Calculated properties

According to GGA-PBEsol, ScZrN2 (space group P4/mmm) has a formation energy of -2.05 eV/atom.
According to r2SCAN+rVV10, Y$_{5}$Hf$_{3}$N$_{8}$ (space group R-3m, No. 166) has a formation energy of -2.06 eV/atom.
According to r2SCAN+rVV10, MgHgSi2P4 (space group I-4) has a formation energy of -0.32 eV/atom.
At the r2SCAN+rVV10 level, Sn3Te (space group P4/mmm) shows a formation energy of -0.07 eV/atom.
At the r²SCAN level, SrZr(BO3)2 (space group R-3) shows a formation energy of -3.17 eV/atom.
According to HSE, NaAu(SeO3)2 (space group P-1) has a formation energy of -0.77 eV/atom.
At the r2SCAN+rVV10 level, olivine-type lithium nickel phosphate shows a formation energy of -2.21 eV/atom.
At the r2SCAN+U level, Nd$_{8}$YCr$_{7}$O$_{24}$ (space group P-1, No. 2) shows a formation energy of -3.21 eV/atom.
According to HSE, YAgS$_{2}$ (space group R3m, No. 160) has a formation energy of -1.51 eV/atom.
According to r²SCAN, LaPd$_{12}$ (space group I4/mmm, No. 139) has a formation energy of -0.25 eV/atom.
Experimentally, AlPO4 (phase not stated) has a formation enthalpy of -1733.8 kJ/mol (single crystal, 298 K). According to HSE, aluminium orthophosphate (space group P2$_{1}$, No. 4) has a formation energy of -2.78 eV/atom.
According to GGA-PBEsol, Zr$_{5}$CuBi$_{3}$ (space group P6$_{3}$/mcm, No. 193) has a formation energy of -0.49 eV/atom.
At the r²SCAN level, Ba$_{2}$Pb(AsO$_{4}$)$_{2}$ (space group R-3m, No. 166) shows a formation energy of -2.16 eV/atom.
According to B3LYP, LuGa$_{3}$Al$_{8}$P$_{12}$ (space group P1, No. 1) has a formation energy of -0.86 eV/atom.
According to r2SCAN+rVV10, Hg$_{3}$In$_{2}$Te$_{6}$ (space group C2, No. 5) has a formation energy of -0.30 eV/atom.
According to r²SCAN, CaHf$_{3}$N$_{4}$ (space group P6$_{3}$/mmc, No. 194) has a formation energy of -1.85 eV/atom.